Calculated properties

Compound & Space group & Case & Functional & net Bader charge of one nitrogen atom located 1.4 Å from the centre of the defect [e] & N Bader charge (mean of 3 atoms, 2.0 Å from defect centre) [e] & net Bader charge of one silicon atom located 2.6 Å from the centre of the defect [e] & net Bader charge of one silicon atom located 2.7 Å from the centre of the defect [e] & Si Bader charge (mean of 2 atoms, 2.9 Å from defect centre) [e] & net Bader charge of one nitrogen atom located 3.0 Å from the centre of the defect [e] \\
\hline
beta-Si$_{3}$N$_{4}$ & P6$_{3}$/m & interstitial hydrogen adjacent to a silicon vacancy defect, charge state -3 & r²SCAN & -2.08 & -2.21 & 3.08 & 3.09 & 3.08 & -2.31 \\